DFT results

According to HISS, the (110) surface of SrZrPt2 (P4/mmm) (12.0 Å film) has a work function Φ of 2.98 eV. According to DFT-PBEsol, a LaCa2SbO6(001) slab (P2_1/c, monoclinic) (8.2-Å-thick slab) (remark: doubtful: the cells may differ in a second way, such as a distortion that only some of them made, so their differences needn't come from the stated change) has an electron affinity χ of 1.62 eV. At the DFT-PBEsol level, CuIr2Zr3 (Cmmm, orthorhombic) (remark: doubtful: it relaxed to a cell whose proportions differ from the given one's by over 8%) shows a volume per atom of 17.2 Å³/atom. According to DFT (LDA), the neutral point defect Al_Ru (next to 8 Al, 1 Co and 5 Ru) in Al5Cu2CoRu2 (P4mm, tetragonal) (pure-element reservoirs, 40-atom supercell) (remark: doubtful: it includes the strain energy of another functional's geometry) has a formation enthalpy of 0.47 eV. According to DFT-HSE06, Ni3MgCaO8 (Cm, monoclinic) has a mean interatomic distance between calcium and its 6 nearest neighbouring atoms of 2.270 angstrom and a mean interatomic distance between magnesium and its 6 nearest neighbouring atoms of 2.182 angstrom. According to MVS, the point defect Cl_O (next to 3 Ir) in Ir3TiO8 (R-3, rhombohedral) (on 1 of 16 sublattice sites) has a density of states within about 0.4 eV of the Fermi energy of 0.489 states/eV per atom. According to DFT-r2SCAN, a Pt7MnSi2(100) slab (I4/mmm, tetragonal) (3.9-Å-thick slab) (remark: not the ground state) has a net spin moment of 0.50 μB/atom. At the DFT-r2SCAN level, a SnCu3(111) slab (Pm-3m, cubic) (6.6-Å-thick slab) (remark: doubtful) shows a density of states within about 0.2 eV of the Fermi energy of 0.303 states/eV per atom.